Calculated properties

| Compound | Symmetry | Case | Method | Remark | Result | observed |
|---|---|---|---|---|---|---|
| zirconium titanium oxide Zr<sub>2</sub>TiO<sub>6</sub> | P4<sub>2</sub>/mnm, No. 136 | (100) surface, 4.8 Å film | HISS+SOC | - | calculated band gap 6.26 eV | - |
| (100)-oriented PuOF surface | P4/nmm, No. 129 | 3.9 Å film | PBEsol | doubtful | work function 2.72 eV | - |
| HfTiN2 | C2/m | (100) surface, 13.9 Å film | LDA | - | density of states within about 0.2 eV of the Fermi level 0.448 states/eV per atom | - |
| BeZn2STe2 | P63mc | (10-10) surface, 6.9 Å film | r2SCAN+rVV10+SOC | - | ionization potential 5.27 eV | - |
| (0001)-oriented intermetallic Pd<sub>3</sub>In surface | P6<sub>3</sub>/mmc, No. 194 | 15.9 Å film | LDA | doubtful: it includes the strain energy of another functional's geometry | surface energy 1.68 J/m² | - |
| AuGeP2 | I-42d | (110) surface, 3.9 Å film | HSE06 | - | calculated band gap 0.00 eV | - |
| chalcopyrite CuAlS2 | I-42d | - | optB88-vdW | - | calculated widest gap near the Fermi level 2.132 eV; calculated gap between filled and empty levels 2.132 eV | band gap 3.45 eV |
| (11-20)-oriented intermetallic MgRh<sub>4</sub>Zn<sub>3</sub> surface | R-3m, No. 166 | 10.6 Å film | LDA | doubtful: it includes the strain energy of another functional's geometry | surface energy 2.31 J/m² | - |
| (110)-oriented intermetallic Co<sub>5</sub>Ga<sub>4</sub>Al surface | P4/mmm, No. 123 | 8.0 Å film | HSEsol | doubtful: it includes the strain energy of another functional's geometry | surface energy 2.16 J/m² | - |
| lead telluride PbTe<sub>3</sub> | P4/nmm, No. 129 | tellurium-site selenium (next to 6 Te), 1 in 24 | r2SCAN | doubtful | substitution energy 0.14 eV | - |
| cobalt chromium telluride CoCr<sub>2</sub>Te<sub>4</sub> | C2/m, No. 12 | (110) surface, 11.2 Å film | HSE12 | - | work function 5.30 eV | - |
| NaGeP | P6<sub>3</sub>mc, No. 186 | - | PBEsol | - | lowest optical phonon at the zone centre (negative if imaginary) 48.49 cm⁻¹ | - |
| intermetallic MgInAl | P4/nmm, No. 129 | neutral vacancy on the indium sublattice, 54-atom cell | r2SCAN | - | mean outward shift of the defect site's first shell of neighbours -0.070 Å; largest shift of a host atom 0.193 Å | - |
| trigonal Se | P3<sub>1</sub>21, No. 152 | molybdenum substitutional, 1.85% Mo | r2SCAN+rVV10 | - | net spin moment of the cell 2 μB; largest spin moment on one atom 1.372 μB | - |
| thorium germanide Th<sub>2</sub>Ge | I4/mcm, No. 140 | (101) surface, 6.9 Å film | PBEsol | - | work function 3.09 eV | - |
| Sn5Si | Cmc21 | - | HSE06 | doubtful | calculated band gap 0.36 eV | - |